Simulation summary

adsorbate-free Cu(111), surface Cu atom (bonded to 9 Cu, and to Al of the adsorbate; level with the adsorbate-free surface's top heavy atom; Cu-Cu 2.47 to 2.57 Å, Cu-adsorbate Al 2.83 Å) beside the adsorbed product of the step AlMe3 → AlMe2* + Me*, θ = 1.14 nm⁻²
functional: r²SCAN on r²SCAN+rVV10 geometries
remark: the product may have lower forms
Cu Bader charge (ground state): 0.00 e
Bader charge of Cu with the core hole (hole charge included): 0.49 e